First-principles data

NbTa3C (space group C2/m)
functional: r2SCAN
interband contribution to ε_2 at 3 eV: 15
interband contribution to ε_2 at 5 eV: 13

Ga12RuY4 (space group Im-3m), Ru-99 Moessbauer spectrometry
functional: r2SCAN
δ(Ru) relative to metallic Ru: -0.49 mm/s
quadrupole coupling eQV_zz at the Ru site: 0.00 mm/s

Ruddlesden–Popper Cd2K3F7
functional: HSE06
calculated min. direct gap: 6.75 eV
calculated fundamental gap including spin–orbit effects: 5.55 eV

Ga2Pd6Ca3 (space group Im-3m)
functional: r2SCAN
Ca 3d partial density of states at the Fermi level per eV per Ca atom: 0.32
Pd 4d partial density of states at the Fermi level per eV per Pd atom: 0.18
Ga 4s partial density of states at the Fermi level per eV per Ga atom: 0.053
Ga 4p partial density of states at the Fermi level per eV per Ga atom: 0.47